Calculated properties

Within r2SCAN, tetragonal AuSbSn [P4/nmm] is found to have a ΔEf of 0.14 eV/atom.